Calculated properties

1. CH₃CC* → CH₂CC* + H* on Mo(321): RPBE//rev-vdW-DF2 (remark: not checked against measurements) reaction energy (each species adsorbed separately) -0.23 eV
2. reaction Ru(C2H5)Cp(CO)2* + O* → Ru(C2H5)Cp(CO)* + CO2* on Ru(0001): r2SCAN+rVV10//rev-vdW-DF2 (remark: this method puts whole depositions too far uphill) reaction energy (each species adsorbed separately) 0.79 eV